r2SCAN+rVV10 gives the 1T-TaS2/single-layer SnSe contact a change of vacuum level on adding the sheet of -0.546 eV.

r2SCAN+rVV10 predicts that the VS2/single-layer BiOBr contact has a change of vacuum level on adding the sheet of -0.117 eV.

r2SCAN+rVV10 predicts that the NiSi2(111)/single-layer ZrSe2 contact has a change of vacuum level on adding the sheet of 0.478 eV.

r2SCAN+rVV10 gives the Al(111)/single-layer arsenene contact a change of vacuum level on adding the sheet of 0.103 eV.

r2SCAN+rVV10 gives monolayer ZrSe2 on Au(110) a change of vacuum level on adding the sheet of 0.032 eV.

r2SCAN+rVV10 gives monolayer MoTe2 on Cu(100) a change of vacuum level on adding the sheet of -0.350 eV.

r2SCAN+rVV10 gives the Pd(110)/single-layer InSe contact a change of vacuum level on adding the sheet of -0.056 eV.

r2SCAN+rVV10 predicts that monolayer WSSe (S side down) on W(111) (remark: the sheet didn't stay whole) has a change of vacuum level on adding the sheet of -0.158 eV.

r2SCAN+rVV10 predicts that the 1T-TaSe2/single-layer ZrS2 contact has a change of vacuum level on adding the sheet of 0.314 eV.

r2SCAN+rVV10 predicts that the Ag(111)/single-layer Bi2Se3 contact has a change of vacuum level on adding the sheet of 0.027 eV.

r2SCAN+rVV10 predicts that monolayer WSi2N4 on 1T-TaSe2 has a change of vacuum level on adding the sheet of -0.179 eV.